DFT results

Formula, Space group, Method, Result
triclinic C14H15N3S, "P-1, No. 2", r2SCAN+rVV10, "electrons per atom (filled shells, S 3p) 4.4; band centre from the valence band top (filled shells, S 3p) -1.26 eV"
MnNi4Ga, C2/m, r2SCAN meta-GGA, "electrons per atom (filled shells, Ga 4p) 2.7; band centre from the Fermi level (filled shells, Ga 4p) -4.11 eV"
YScBrCl2, C2/m, r2SCAN+rVV10, "electrons per atom (filled shells, Y 4d) 1.8; band centre from the valence band top (filled shells, Y 4d) -2.72 eV; electrons per atom (filled shells, Sc 3d) 1.7; band centre from the valence band top (filled shells, Sc 3d) -1.66 eV; electrons per atom (filled shells, Br 4p) 5.4; band centre from the valence band top (filled shells, Br 4p) -4.91 eV"
Ba2Pd6CuSb, C2/m, r2SCAN meta-GGA, "electrons per atom (filled shells, Ba 5p) 6.0; band centre from the Fermi level (filled shells, Ba 5p) -13.37 eV; electrons per atom (filled shells, Pd 4d) 9.5; band centre from the Fermi level (filled shells, Pd 4d) -2.58 eV; electrons per atom (filled shells, Cu 3d) 9.8; band centre from the Fermi level (filled shells, Cu 3d) -2.31 eV"
rutile MoO2, P42/mnm, r2SCAN+U, "electrons per atom (filled shells, Mo 4d) 3.7; band centre from the Fermi level (filled shells, Mo 4d) -4.04 eV; electrons per atom (filled shells, O 2p) 4.9; band centre from the Fermi level (filled shells, O 2p) -4.61 eV"
NASICON-type Na4Zr2Ge3O12, -, r2SCAN meta-GGA, "electrons per atom (filled shells, Zr 4d) 1.8; band centre from the valence band top (filled shells, Zr 4d) -2.95 eV; electrons per atom (filled shells, Ge 4s) 0.5; band centre from the valence band top (filled shells, Ge 4s) -6.56 eV; electrons per atom (filled shells, Ge 4p) 1.0; band centre from the valence band top (filled shells, Ge 4p) -3.60 eV"
tetragonal Pa2N2Po, "I4/mmm, No. 139", r2SCAN meta-GGA, "electrons per atom (filled shells, Po 6p) 4.2; band centre from the Fermi level (filled shells, Po 6p) -3.52 eV"
MoO2(NO3)2, P21/c, r2SCAN+rVV10, "electrons per atom (filled shells, Mo 4d) 3.4; band centre from the valence band top (filled shells, Mo 4d) -3.64 eV; electrons per atom (filled shells, N 2p) 1.8; band centre from the valence band top (filled shells, N 2p) -7.58 eV; electrons per atom (filled shells, O 2p) 4.4; band centre from the valence band top (filled shells, O 2p) -2.78 eV"